formula	symmetry	functional	density of states N(E) averaged over approximately EF ± 0.4 eV [states/eV per atom]	DOS spin polarization near EF [%]	maximum local spin moment [Bohr magnetons]
hexagonal Ti2Cu3Si	P63/mmc	HSEsol	0.361	4.35	1.174